DFT results

hexagonal boron nitride, B_N–H_i center, at the measured lattice, charge 0, spin 1/2, about Cs symmetry, nucleus: B with 1 H at 1.38 Å, 2 N at 1.43 Å and 1 B at 1.69 Å, 1.69 Å from the atom with the most spin by DD-PBE0 on HSE06 geometries => a_iso(¹¹B) 122 MHz, dipolar hyperfine coupling T of ¹¹B (A∥ = a_iso + 2T) 20.3 MHz, ¹¹B nuclear quadrupole coupling eQV_zz/h 2.96 MHz, net unpaired spin inside the atomic Voronoi polyhedron 0.228 electrons